First-principles data

r2SCAN+U predicts that CeLiF4 in No. 88 has a shortest Li–F bond length of 1.89 Å and a shortest Ce–F bond length of 2.37 Å.

r2SCAN+rVV10 predicts that CoVTe2 in P21/c has a dNN(Co–Co) of 2.36 Å, a shortest Co–Te bond length of 2.52 Å and a shortest Co–V bond length of 2.65 Å.

r²SCAN gives Rh4LaO8 in No. 166 a shortest Rh–O bond length of 2.00 Å and a shortest La–O bond length of 2.46 Å.

r²SCAN gives In3MgNa4 in No. 115 a shortest Na–In bond length of 3.15 Å, a dNN(Na–Na) of 3.15 Å and a shortest Mg–In bond length of 3.18 Å.

r²SCAN predicts that PdY4 in No. 122 has a shortest Y–Pd bond length of 2.74 Å.

r²SCAN gives Sc2Co3Ni in P63/mmc a dNN(Co–Co) of 2.38 Å, a shortest Co–Ni bond length of 2.50 Å and a shortest Sc–Ni bond length of 2.82 Å.

r²SCAN predicts that CaMgPd5P2 in P4/mmm has a dNN(P–P) of 2.18 Å, a shortest Pd–P bond length of 2.39 Å, a shortest Mg–Pd bond length of 2.81 Å, a dNN(Pd–Pd) of 2.81 Å and a shortest Ca–P bond length of 3.08 Å.

r2SCAN+rVV10 gives SnAs4S7 in No. 11 a shortest As–S bond length of 2.23 Å and a shortest Sn–S bond length of 2.66 Å.

r²SCAN predicts that MnSm2LiS5 in No. 36 has a shortest Li–S bond length of 2.31 Å, a shortest Mn–S bond length of 2.34 Å and a shortest Sm–S bond length of 2.82 Å.

r²SCAN predicts that V5Na3O14 in No. 157 has a shortest V–O bond length of 1.59 Å and a shortest Na–O bond length of 2.49 Å.

r²SCAN gives nitinol (TiNi) in No. 139 a shortest Ti–Ni bond length of 2.44 Å and a dNN(Ti–Ti) of 2.64 Å.

r²SCAN predicts that GaTc2Pa in No. 123 has a shortest Pa–Tc bond length of 2.81 Å and a shortest Tc–Ga bond length of 2.81 Å.

r²SCAN gives Al3RuLa2 in No. 194 a dNN(Al–Al) of 2.68 Å, a shortest Ru–Al bond length of 2.72 Å and a shortest La–Al bond length of 3.20 Å.

r²SCAN predicts that Al3InAg4La2 in No. 115 has a shortest Ag–Al bond length of 2.56 Å, a shortest Ag–In bond length of 2.74 Å and a shortest La–Ag bond length of 3.40 Å.

r²SCAN gives YBiO4 in I41/a a shortest Bi–O bond length of 2.03 Å and a shortest Y–O bond length of 2.32 Å.

r2SCAN+U predicts that BiVO(PO4) in P-1 has a shortest P–O bond length of 1.52 Å, a shortest Bi–O bond length of 2.12 Å and a shortest V–O bond length of 2.12 Å.

r²SCAN predicts that Fe4MnSc in No. 216 has a dNN(Fe–Fe) of 2.46 Å, a shortest Mn–Fe bond length of 2.88 Å and a shortest Sc–Fe bond length of 2.88 Å.

r2SCAN+rVV10 gives C24H38N4NiO4P2S4 in P-1 a shortest H–C bond length of 1.08 Å, a shortest N–C bond length of 1.29 Å, a dNN(C–C) of 1.38 Å, a shortest C–O bond length of 1.47 Å, a shortest P–O bond length of 1.58 Å and a shortest P–S bond length of 1.99 Å.

r²SCAN gives Zn4PtSc5 in No. 123 a shortest Sc–Pt bond length of 2.84 Å and a shortest Sc–Zn bond length of 2.86 Å.

r²SCAN gives TlLaW2O8 in C2/m a shortest W–O bond length of 1.77 Å, a shortest La–O bond length of 2.47 Å and a shortest Tl–O bond length of 2.60 Å.

r²SCAN gives Np5CeS6 in No. 12 a shortest Np–S bond length of 2.80 Å and a shortest Ce–S bond length of 2.87 Å.

r2SCAN+rVV10 gives ScTl4Cl7 in No. 12 a shortest Sc–Cl bond length of 2.46 Å and a shortest Tl–Cl bond length of 2.84 Å.

r2SCAN+rVV10 predicts that C21H15BrN2S in No. 2 has a shortest C–H bond length of 1.08 Å, a shortest C–N bond length of 1.31 Å, a dNN(C–C) of 1.37 Å, a shortest C–S bond length of 1.72 Å and a shortest C–Br bond length of 1.87 Å.

r²SCAN gives NbTiRaNaO6 in No. 216 a shortest Ti–O bond length of 1.99 Å, a shortest Nb–O bond length of 2.01 Å, a shortest Na–O bond length of 2.83 Å and a shortest Ra–O bond length of 2.83 Å.

r2SCAN+rVV10 predicts that MoW3Te2Se2S4 in No. 156 has a shortest Mo–S bond length of 2.43 Å, a shortest W–S bond length of 2.43 Å, a shortest W–Se bond length of 2.53 Å and a shortest W–Te bond length of 2.69 Å.

r²SCAN predicts that LiSn3SbP6O24 in No. 146 has a shortest P–O bond length of 1.52 Å, a shortest Sb–O bond length of 1.95 Å, a shortest Sn–O bond length of 2.01 Å and a shortest Li–O bond length of 2.15 Å.

r²SCAN gives CaCo5Zn7 in Imm2 a dNN(Co–Co) of 2.42 Å, a shortest Co–Zn bond length of 2.47 Å and a shortest Ca–Zn bond length of 2.87 Å.

r2SCAN+U+rVV10 predicts that C12H18Mn3N4O18 in P-1 has a shortest H–O bond length of 0.97 Å, a shortest H–C bond length of 1.08 Å, a shortest C–O bond length of 1.24 Å, a shortest N–C bond length of 1.33 Å and a shortest Mn–O bond length of 2.12 Å.

r²SCAN predicts that CoMo2 in No. 140 has a dNN(Co–Co) of 2.39 Å and a shortest Mo–Co bond length of 2.53 Å.

r²SCAN gives potassium indium tungstate (KInW2O8) in No. 164 a shortest W–O bond length of 1.74 Å, a shortest In–O bond length of 2.13 Å and a shortest K–O bond length of 2.84 Å.

r²SCAN gives GaZn3Ti12 in No. 123 a shortest Ti–Ga bond length of 2.83 Å, a dNN(Ti–Ti) of 2.83 Å and a shortest Ti–Zn bond length of 2.83 Å.

r2SCAN+rVV10 predicts that InBi2S4I in No. 12 has a shortest In–S bond length of 2.58 Å, a shortest Bi–S bond length of 2.68 Å and a shortest Bi–I bond length of 3.39 Å.